Calculated properties

crystal, symmetry, functional, result
YPt2In5, Immm, r2SCAN, interband ε2 at 3 eV 14; interband ε2 at 5 eV 6.6
RbK3Ag2Bi2, Pm, HSE06, calculated VBM–CBM gap 1.4 eV
TlAgTcBr6, P312, r2SCAN+rVV10, calculated direct band gap 1.07 eV; calculated band gap with SOC 0.89 eV
LiBa2Ag3Sb4, P-4m2, r2SCAN+rVV10, absorption cross section per unit volume of a small sphere in water from 400 to 700 nm 13 μm²/μm³; absorption cross section per unit volume of a small sphere in water from 700 to 1350 nm 12 μm²/μm³
Sn2AsSe, R-3m, r2SCAN+rVV10, wavelength of the dip in R(λ) 460 nm; reflectance at the dip 65 %
CaSn3Se4, Cmmm, r2SCAN+rVV10, interband ε2 at 3 eV 18; interband ε2 at 5 eV 8.7
Mg3PdAl3Sn2, P-62m, r2SCAN, spectral width of the indefinite-permittivity range 0.00 eV; ⟨ε2^inter⟩ (800–2500 nm) 23
La2CuFeO6, C2/m, r2SCAN+U, energy above the ground-state hull 0.0 meV per atom; D_calc 6.93 g/cm^3
Na2TcO4, Fd-3m, r2SCAN, formation enthalpy -1.8 eV atom⁻¹
BaWTeO5F2, P21/c, r2SCAN, hole mass 12° off the c-axis 1.4 m_0; hole mass along the b-axis 2.8 m_0; effective mass of holes at 12° to the bc-plane normal 7.8 m_0
C20H28Ag2N4O10S2, P-1, r2SCAN+rVV10, average Bader charge of Ag 0.61 e; average Bader charge of C 0.07 e; average Bader charge of O -0.85 e; average Bader charge of N -0.22 e; average Bader charge of H 0.24 e; average Bader charge of S 0.01 e
Ba3Bi2RuO9, P-3c1, r2SCAN, mean Bader atomic volume of barium 23.3 Å3; mean Bader atomic volume of bismuth 15.2 Å3; mean Bader atomic volume of ruthenium 10.0 Å3; mean Bader atomic volume of oxygen 13.9 Å3
Tl2CaHfO6, R3, r2SCAN, volume per atom 14 A^3/atom
RbCd3V3O11, P21/c, r2SCAN, average Bader charge of Rb 0.88 e; average Bader charge of Cd 1.41 e; average Bader charge of V 2.24 e; average Bader charge of O -1.08 e
Mn(SeO4)2, C2/m, r2SCAN+rVV10, magnetic transition temperature (MFA) 31 K; ΘCW -31 K; magnon energy bandwidth 5.4 meV; spin-wave velocity along the fastest direction 3.8 km/s; minimum spin-wave velocity 0.45 km/s
VPt, P4/mmm, r2SCAN, compression modulus 223 GPa
HfZr2Ir2CuAl3, Amm2, r2SCAN, mean Bader atomic volume of hafnium 13.5 Å3; mean Bader atomic volume of zirconium 13.5 Å3; mean Bader atomic volume of iridium 28.6 Å3; mean Bader atomic volume of copper 24.1 Å3; mean Bader atomic volume of aluminum 10.2 Å3
CaAu2GaAl, I-4m2, r2SCAN, wavelength of the dip in R(λ) 570 nm; reflectance at the dip 65 %
IrSn, P6/mmm, r2SCAN, absorption cross section per unit volume of a small sphere in water from 400 to 700 nm 16 μm²/μm³; absorption cross section per unit volume of a small sphere in water from 700 to 1350 nm 2.5 μm²/μm³
Tl3PaV2S6, C2/m, HSE06, calculated direct band gap 1.16 eV; calculated band gap with SOC 1.01 eV
Ta2NbSe2S4, Cm, r2SCAN+rVV10, average Bader charge of Ta 1.81 e; average Bader charge of Nb 1.63 e; average Bader charge of Se -0.75 e; average Bader charge of S -0.94 e
Rb3AuH6, I4/mmm, r2SCAN, closest Au–H contact distance 1.63 Å; closest Rb–H contact distance 2.76 Å
Ba3Ta2S8, P2/m, r2SCAN+rVV10, C44 16.9 GPa; C55 33.0 GPa; C66 9.7 GPa; C15 5.5 GPa; C25 0.3 GPa; C35 2.8 GPa
Pb3S2Cl2, C2/m, r2SCAN+rVV10, occupied Cl 3p band center relative to the valence band maximum -3.17 eV